DFT results

Formula & Symmetry & Theory & Remark & Result \\
\hline
TlF3(010) (Pnma) with an Ag3Sn(001) (Pmmn) overlayer & - & r2SCAN+rVV10 & this method failed a lab check: work of separation & work per unit area to separate the interface into two free surfaces 3.23 J/m2 \\
CaSi/Ge(110) interface & - & r2SCAN meta-GGA & - & specific interface energy γ_i -0.102 J/m2 \\
In0.1875Ga0.8125As0.3125Sb0.6875/AlAs1−xSbx (x = 0.8125) on InAs(001) & - & HSE06+SOC & - & barrier height for electrons going from In0.1875Ga0.8125As0.3125Sb0.6875 to AlAs0.1875Sb0.8125 0.680 eV; barrier height for holes going from In0.1875Ga0.8125As0.3125Sb0.6875 to AlAs0.1875Sb0.8125 0.452 eV; calculated band gap E_g of In0.1875Ga0.8125As0.3125Sb0.6875 0.340 eV; calculated band gap E_g of AlAs0.1875Sb0.8125 1.47 eV \\
Bi2Te2S(0001) (R-3m) with a Bi2Se3(0001) (R-3m) overlayer & - & r2SCAN+rVV10 & - & work per unit area to separate the interface into two free surfaces 0.304 J/m2; closest atomic contact across the interface 3.75 Å; interface dipole potential step ΔV 0.185 eV \\
MoS2(0001) (P63/mmc) with an AlInN2(010) (Pmc21) [wurtzite (10-10)] overlayer & - & r2SCAN+rVV10 & - & work per unit area to separate the interface into two free surfaces 0.701 J/m2; closest atomic contact across the interface 2.76 Å; interface dipole potential step ΔV 0.192 eV \\
Y2SiO5(11-1) (C2/c) with a Co2MnSi(211) (Fm-3m) overlayer & - & r2SCAN+rVV10 & this method failed a lab check: work of separation & work per unit area to separate the interface into two free surfaces 1.41 J/m2 \\
Re(0001) on an Al-terminated LiAlO2(101) substrate & - & r2SCAN+rVV10 & this method failed a lab check: a work of adhesion's change between two substrates & reversible work per unit area to separate the interface into two free surfaces 1.66 J/m2; adhesion work (no more than twice the surface energy of the metal) 1.66 J/m2; contact angle θ 119 deg \\
Ba3SrO4 & Pm-3m & r2SCAN meta-GGA & - & bulk modulus B 79 GPa \\
NaTa0.5Sb0.5O3/PbTiO3 on CaZr0.5Ge0.5O3(001) & - & a dielectric-dependent hybrid+SOC & - & barrier height for holes going from NaTa0.5Sb0.5O3 to PbTiO3 -1.99 eV; calculated band gap E_g of NaTa0.5Sb0.5O3 5.50 eV; calculated band gap E_g of PbTiO3 2.32 eV \\
Pb impurity in Cu at T = 800 K & - & r2SCAN meta-GGA & - & grain-boundary segregation free energy ΔG_seg -0.847 eV; E_seg,min -1.33 eV; volume increase per atom of solute in solid solution 14.3 Å³ \\
Ga3BAs4 & I-42m & r2SCAN meta-GGA & - & epitaxial strain on silicon (001) at the optimal symmetry-conserving lattice match 0.2 %; minimal coincident interface area (MCIA) with Si(001) at 2% tolerance 30 Å²; lattice mismatch strain with Si(001) for the best simple match that retains symmetry 0.2 %; epitaxial strain on Si(001) (best simple match) 0.2 % \\
InPO4(011) (Cmcm) with a MgSe(100) (Fm-3m) overlayer & - & r2SCAN+rVV10 & - & work per unit area to separate the interface into two free surfaces 1.17 J/m2; closest atomic contact across the interface 1.93 Å; interface dipole potential step ΔV -1.21 eV \\
GaP(100) (F-43m) with a BaWO4(001) (I41/a) overlayer, fit 2 & - & r2SCAN+rVV10 & - & work per unit area to separate the interface into two free surfaces 0.832 J/m2; closest atomic contact across the interface 2.10 Å; interface dipole potential step ΔV -1.69 eV \\
HfSSe/HfSeS van der Waals heterostructure & - & r2SCAN+rVV10 & - & E_bind 13.7 meV/Å^2; interlayer distance 3.36 Å; potential step due to the interface dipole 0.00516 eV \\
SnSe2/PdS2 van der Waals heterostructure & - & r2SCAN+rVV10 with HSE06 band edges & - & barrier height for electrons going from PdS2 to SnSe2 -1.03 eV \\
R-3m CdCl2(0001) on P21/m PbTi3O7(001) & - & r2SCAN+rVV10 & - & work per unit area to separate the interface into two free surfaces 0.369 J/m2; closest atomic contact across the interface 2.79 Å; interface dipole potential step ΔV -0.667 eV \\